Calculated properties

Crystal	Space group	System	Functional	Remark	Result
second transition state in the aqueous cleavage of the Si-O bond of SiF-O at a bridgehead of the cage Si(OSiH2O)3SiH (a cluster model of SiO2) by HF with H3O⁺	-	3 further explicit waters, etchant at 1 mol/L, its parts already together, associative path; at this point: H transfer	ωB97M-V/SMD//B3LYP-D4	-	Si-O Wiberg bond order (bond to the leaving group) 0.44; intrinsic atomic orbital charge on the central Si 1.96 e; intrinsic atomic orbital charge on the leaving O -0.91 e
(101)-oriented alpha-cristobalite SiO2 with 4.9 Q3 Si-OH surface sites per nm²	-	band of the O-H stretch of hydrogen-bonded OH bonded to Si (the higher in wavenumber of 2 such; one mode per cell) at the reacting site after the step O-SiMe3* + SiH2(NEt2)2 → O-SiH2(NEt2)* + SiMe3(NEt2) (earlier: SiMe3(NMe2) binds at O-H and loses NMe2 as HNMe2), 1.6 nm² supercell	rev-vdW-DF2	such values missed their lab check in r2SCAN+rVV10; the product may have lower forms	harmonic wavenumber 3365 cm-1
NHN on Ir(100)	-	-	rev-vdW-DF2	-	net Bader charge on the adsorbate -0.72 e; work function change on adsorption (one adsorbate per 1.19 nm²) -0.35 eV; highest harmonic wavenumber of the adsorbate 3336 cm-1
TiAlN2	No. 141	iodine interstitial migration, I replacing N at rest, the N atom expelled, fastest in-plane direction of (001), under 1 bar of I2 gas, ideal dilute solution, no compound phase	RPBE + harmonic transition-state theory on rescaled r²SCAN geometries and vibrations	not checked against measurements; the small cell strains the interstitial, raising its energy; the small cell strains the saddle, raising its energy; one saddle of the network is mostly a move of host atoms, with an assumed prefactor; a lower path may have been missed; reaching this path from the most stable site may cost more	log10 of the permeability in atoms/(m s) (100 °C) -215.1; log10 of the permeability in atoms/(m s) (400 °C) -111.9; log10 of the permeability in atoms/(m s) (800 °C) -64.0
a-GaZnO (Ga:Zn = 1:1)	-	Zn atom (neighbours O at 1.92, 2.03 and 2.07 Å; H at 1.60 Å; nearest metal Zn at 2.56 Å; 1.6 Å from the defect) at interstitial H (charge -1; as H on metal; nearest metals Zn at 1.6 Å, Zn at 1.8 Å, Ga at 2.9 Å, Zn at 3.2 Å and Zn at 3.3 Å)	r²SCAN	such values missed their lab check; a learned potential made the glass; usually not the lowest form at this charge	quadrupole coupling C_Q of ⁶⁷Zn -23.7 MHz; field-gradient asymmetry η 0.38
isolated Fe adatom on monolayer-CH3-covered Si(111), one CH3 bonded to each top Si atom	-	unreacted with the surface	HSE06+D3(BJ)//r²SCAN+rVV10	the same calculation in r2SCAN+rVV10 missed its lab check; may include a change of the surface itself; an atom lies within the surface	binding energy against the free atom (positive if bound) 2.11 eV
bare Mo(110)	-	ordered monolayer of the alcohol C10H5F17O (R-OH → RO* + ½ H2, R = 1H,1H,2H,2H-perfluorodecyl)	r²SCAN+rVV10 on rev-vdW-DF2 geometries	this kind of calculation missed its lab check	packing density with the lowest energy per molecule (out of 2.38, 2.86 and 3.58) 3.58 molecules/nm²
wurtzite GaN	No. 186	tin substitutional on gallium paired with an iron substitutional on gallium, charge 0, spin 2, about Cs symmetry, nucleus: Ga with 4 N at 1.92 to 1.96 Å, 3.08 Å from the atom with the most spin, mean of 2 alike	r²SCAN on HSE06 geometries	-	quadrupole coupling eQVzz/h of ⁶⁹Ga -6.82 MHz; net spin on the atom (in its Voronoi cell) 0.006 electrons
gas-phase dissociation Nb(SiMe3)F4 → Nb(SiMe3)F3 + F	-	-	ωB97M-V//ωB97X-D3(BJ)	not checked against measurements	bond dissociation energy at 0 K 5.34 eV
interstitial H near the HfO2/Ga-terminated GaAs(001) interface	-	2.5 Å into the GaAs from interface 2, the lower cation-terminated (001) face of GaAs against HfO2, bonded to 1 As at charge +1, bonded to 1 Ga at charge -1	HISS	one site in one model; a metastable level in HSE06; its depth differs with its charge; the same calculation in HSE06 missed its lab check	transition level above valence band of GaAs (0/-1) 1.01 eV
the gas-phase dissociative electron attachment e⁻ + Sb(SiMe3)Cl2 → Sb(SiMe3)Cl + Cl⁻	-	-	ωB97M-V//ωB97X-D3(BJ)	not checked against measurements	thermochemical threshold energy at 0 K -0.24 eV
otherwise H-terminated Ge(001)-(2×1)	-	reaction GeH3C4H9(g) → GeH2C4H9* + H* (dissociative adsorption) at the two atoms of one dimer (bare Ge and bare Ge), surface cell area 2.56 nm²	HSE06-D3(BJ)//r²SCAN+rVV10	r2SCAN+rVV10 missed its lab check on barriers	activation barrier (from the adsorbed state) 0.51 eV; transition-state energy (relative to the separated reactants) -0.23 eV; reverse barrier 1.94 eV; overall barrier (largest rise from any state to a later one) 0.51 eV
TiN(111)/orthorhombic Hf0.5Zr0.5O2/TiN(111) stack	-	Cl on O's site (1.6 Å into the orthorhombic Hf0.5Zr0.5O2 from the electrode's outer plane that the polarization points towards; nearest its centre are Cl at 0.0 Å, Ti at 2.5 Å and Ti at 2.5 Å) in a stack	PBEsol on r²SCAN geometries	atoms' shifts narrowly missed their lab check; one small model of the interface; includes a wider rearrangement of the stack; atoms move off their sites; the stack's own moments are left out	initial-state O 1s binding-energy shift caused by the defect (one atom 3.4 Å from the defect's centre) -0.01 eV; initial-state Hf 4f binding-energy shift caused by the defect (one atom 3.5 Å from the defect's centre) 0.15 eV
a-InGaO (In:Ga = 3:1)	-	O atom (bonded to 3 In at 2.10 to 2.16 Å), defect-free quenched configuration #6	HSE06 on r²SCAN geometries	such values missed their lab check; a learned potential made the glass	quadrupole coupling C_Q of ¹⁷O 4.12 MHz
a-GaZnO (Ga:Zn = 1:5)	-	Zn atom (neighbours O at 1.92, 1.95 and 1.96 Å; H at 1.57 Å; nearest metal Zn at 2.93 Å; 1.57 Å from the defect) at interstitial H (charge -1; as H on metal; nearest metals Zn at 1.6 Å, Zn at 1.7 Å, Zn at 2.8 Å, Zn at 3.1 Å and Zn at 3.2 Å)	LAK ΔSCF on r²SCAN geometries	not checked against measurements; a learned potential made the glass; usually not the lowest form at this charge; includes a lasting rearrangement of the glass; without the cell's charged background, about 0.2 eV higher per unit of positive charge	core-level Zn 2p binding-energy shift (relative to its element's mean in the defect-free film) -0.43 eV
a-GaZnO (Ga:Zn = 2:1)	-	Ga atom (bonded to 4 O; to 5 O without the defect; 2.49 Å from the defect) at an O vacancy holding one H (charge +1; as H on metal; the missing O was bonded to 2 Ga and 1 Zn; nearest metals Ga at 1.9 Å, Zn at 2.0 Å, Ga at 2.5 Å, Ga at 2.5 Å and Zn at 3.5 Å)	r²SCAN	not checked against measurements; a learned potential made the glass; includes a lasting rearrangement of the glass; without the cell's charged background, about 0.2 eV higher per unit of positive charge; with the core hole its sign may differ	initial-state Ga 1s binding-energy shift (relative to its element's mean in the defect-free film) 0.34 eV; initial-state Ga 1s binding-energy shift (relative to the same atom without the defect) 0.44 eV
fluorinated (10-10) facet of wurtzite-phase ZnO carrying 11.9 F per square nanometre	-	ligand transfer F* + TaCl5 → Cl* + TaFCl4, which hands Cl to a top Zn atom (originally bonded to 4 F and 1 O), surface unit cell of 1.34 nm²	r²SCAN+rVV10	the surface is metastable, as it has a lower form	zero-point correction to the activation barrier (from the adsorbed state) -0.01 eV; zero-point correction to the transition-state energy (relative to the separated reactants) 0.02 eV; zero-point correction to the adsorption energy before reaction 0.03 eV; zero-point correction to the reaction energy (from the separated reactants to the separated products) 0.00 eV
gaseous Ti(OH)3	-	name: trihydroxotitanium	G0W0@ωB97X-D3(BJ)//ωB97X-D3(BJ)	not checked against measurements	binding energy of occupied level 1 (counted from the highest, with levels of like energy grouped) 7.7 eV; binding energy of occupied level 2 (counted from the highest, with levels of like energy grouped) 11.4 eV; binding energy of occupied level 3 (counted from the highest, with levels of like energy grouped) 11.7 eV; binding energy of occupied level 4 (counted from the highest, with levels of like energy grouped) 12.1 eV; binding energy of occupied level 5 (counted from the highest, with levels of like energy grouped) 16.5 eV; binding energy of occupied level 6 (counted from the highest, with levels of like energy grouped) 17.0 eV
polar o-phase (Pca21) Hf0.5Zr0.5O2 (111) layer between two grounded Pt (111) contacts	-	6 cation planes thick, ordered alloy, fcc Pt strained to fit the film, abrupt single-domain model, polarization counted from cubic fluorite, with 1/2 H added for each outermost cation at its top interface, polarized toward the top interface, planes counted from the interface that the polarization points away from	r²SCAN+rVV10	not checked against measurements; an electrode reconstructed	out-of-plane polar cation-anion offset in cation plane 1 0.12 Å; out-of-plane polar cation-anion offset in cation plane 2 0.16 Å; out-of-plane polar cation-anion offset in cation plane 3 0.16 Å; out-of-plane polar cation-anion offset in cation plane 4 0.16 Å; out-of-plane polar cation-anion offset in cation plane 5 0.16 Å; out-of-plane polar cation-anion offset in cation plane 6 0.25 Å
defect complex of an oxygen vacancy and an added fluorine atom near the a-Hf0.5Zr0.5O2/a-SiO2 heterointerface	-	1.2 Å into the a-Hf0.5Zr0.5O2 from interface 1	r²SCAN	one site in one model; not checked against measurements	binding energy (positive if bound) relative to a free F atom (charge +1 before and after) 7.03 eV; binding energy (positive if bound) relative to a free F atom (Fermi level at the CBM of amorphous Hf0.5Zr0.5O2) 5.87 eV
Mo(NH)I3* dissociation to MoNI3* and H* on the Mo/N termination of β-Mo2N(001)	-	-	r²SCAN+rVV10//rev-vdW-DF2	this method puts whole depositions too far uphill; the program warned about an electronic state	reaction energy (each species adsorbed separately) -0.22 eV
pristine W(110)	-	C atom (in C4H12N2Ti; bonded to 3 H and N; one of 4 alike) of the adsorbed product of the step Ti(NMe2)3* → Ti(NMe2)2* + NMe2* (earlier: Ti(NMe2)4 dissociates at its bond to NMe2), surface coverage 0.88 nm⁻²	r²SCAN ΔSCF on r²SCAN+rVV10 geometries	its lab check passed, but had no case like this; the product may have lower forms	core-level C 1s binding energy (from the Fermi level, calibrated to one measured line) 285.48 eV
Ni(Me-amd)2 adsorbed on Ni/Si-terminated NiSi(111) precovered with 5.2 Cl per nm²	-	1.54 nm² cell, Me-amd: N,N'-dimethylacetamidinate	RPBE//rev-vdW-DF2	the same calculation in rev-vdW-DF2 missed its lab check on clean surfaces; the layer rearranges into a higher form than its reference, and a lower one may exist; the search may have missed a lower arrangement of the layer	adsorption energy (negative if bound) -0.53 eV; change in adsorption energy from the clean surface (positive if weaker) 1.82 eV
Ia-3 In2O3 with 4.8×10²⁰ Lu atoms/cm³ occupying 1.56% of the In positions	-	ordered neutral dopants, site CN = 6 (O neighbors), undoped-host lattice (r2SCAN), site sym. 2, w/o SOC	TASK on r²SCAN geometries	not checked against measurements; another form is close in energy, and other methods may prefer it	number of free carriers per dopant in the host's bands 0.00
amorphous In-Ga oxide (In:Ga = 1:2)	-	Ga atom (bonded to 5 O; 3.49 Å from the defect) at an O vacancy holding one H (charge +1; as H on metal; the missing O was bonded to 2 In and 1 Ga; nearest metals Ga at 1.7 Å, In at 2.1 Å, In at 2.3 Å, Ga at 3.4 Å and Ga at 3.5 Å)	r²SCAN	such values missed their lab check; a learned potential made the glass	quadrupole coupling C_Q of ⁷¹Ga 24.5 MHz; field-gradient asymmetry η 0.64
HNMe2 adsorbed on diamond(111), with one H on each top C atom	-	coverage 1.14 per nm², intact	r²SCAN+rVV10	not checked against measurements	adsorption energy (negative if bound) -0.29 eV
reaction Al(CH3CH(CH2)CH3)3F* + ZrF3* → Al(CH3CH(CH2)CH3)2F* + Zr(CH3CH(CH2)CH3)F3* on Al-terminated D023-ZrAl3(110)	-	-	harmonic transition-state theory on RPBE//rev-vdW-DF2	the barrier may be too low, as DFT didn't follow the whole path	log10 of the forward rate constant in s⁻¹ (200 °C, per site at unit coverages) 2.4; log10 of the forward rate constant in s⁻¹ (300 °C, per site at unit coverages) 3.9; log10 of the forward rate constant in s⁻¹ (400 °C, per site at unit coverages) 4.9; log10 of the backward rate constant in s⁻¹ (300 °C, per site at unit coverages) 1.6
non-crystalline In–Ga–Zn oxide with [In]:[Ga]:[Zn] = 4:1:1	-	O atom (bonded to 2 In and 1 Ga; 3.97 Å from the defect) at an O vacancy (charge +2; the missing O was bonded to 2 In and 1 Ga; nearest metals In at 2.0 Å, Ga at 2.1 Å, In at 2.7 Å, Zn at 3.1 Å and Ga at 3.1 Å)	r²SCAN	such values missed their lab check; a learned potential made the glass	quadrupole coupling C_Q of ¹⁷O 4.55 MHz; field-gradient asymmetry η 0.63
non-crystalline In–Ga–Zn oxide with [In]:[Ga]:[Zn] = 2:1:2	-	O atom (bonded to 1 In, 1 Ga and 1 Zn; 3.85 Å from the defect) at an O vacancy (charge +2; the missing O was bonded to 1 In, 1 Ga and 1 Zn; nearest metals Ga at 1.9 Å, Zn at 2.0 Å, In at 2.6 Å, Ga at 3.3 Å and Ga at 3.3 Å)	r²SCAN	such values missed their lab check; a learned potential made the glass; includes a lasting rearrangement of the glass	quadrupole coupling C_Q of ¹⁷O 6.15 MHz; field-gradient asymmetry η 0.50
Os	P63/mmc	dissolved Y	optB86b-vdW on r²SCAN geometries	the same calculation in r2SCAN missed its lab check on differences between solutes	equilibrium activation energy of diffusion by vacancies, from its most stable site 5.38 eV
single Zn adatom at a close-packed step of Cu(100)	-	-	transition-state theory on RPBE with r²SCAN+rVV10's prefactor	the same calculation in r2SCAN+rVV10 missed its lab check on barriers	rate per path of descending the step by a hop (25 °C) 1e+08 s⁻¹; rate per path of descending the step by a hop (100 °C) 9e+08 s⁻¹; rate per path of descending the step by a hop (250 °C) 1.1e+10 s⁻¹; rate per path of descending the step by a hop (400 °C) 4.1e+10 s⁻¹
short-circuited W(110)/HfO2(001)/W(110) capacitor with a polar Pca2_1 film	-	8 cation planes thick, bcc W strained to fit the film, abrupt single-domain model, polarization counted from cubic fluorite, with 1/2 O removed and 1/2 N added for each outermost cation at its top interface, polarized away from the top interface	PBEsol on r²SCAN+rVV10 geometries	not checked against measurements	out-of-plane electric field in the film (negative if it opposes the polarization) 3.0 MV/cm